DFT results

## PdNiGe (P4/nmm), Ag substituting for Ge, 1 in 8
DFT-LDA results
remark: doubtful: it includes the strain energy of another functional's geometry
substitution energy E_sub: 2.26 eV

## Al2SrSe4 (Cccm), point defect In(Al), 1 in every 16 substituted
optPBE-vdW results
remark: doubtful: it includes the strain energy of another functional's geometry
substitution energy E_sub: 1.30 eV

## ordered GeS0.25Te0.75 (Cm), point defect P(Te) (site 1 of 4), 1 in every 12 substituted
DFT-LDA results
substitution energy E_sub: 0.65 eV

## CuGaTe2 (P3m1), I substituting for Te (next to 3 Cu and 1 Ga), 1 in 18
r2SCAN meta-GGA results
substitution energy E_sub: 0.39 eV